Calculated properties

[PBEsol] 3-atom iron nucleus on the clean GaAs(110) surface, unreacted adsorbed state (remark: the same calculation in r2SCAN+rVV10 missed its lab check; an atom lies within the surface; rests on an intact structure that is metastable against reacting with the surface; its magnetic state differs between methods): flat-lying to heaped or upright conversion energy = 1.17 eV